Simulation summary

ZrCo6Ge6 (space group P6/mmm) by r²SCAN → N(E) within ~0.4 eV of E_F 0.559 states/eV per atom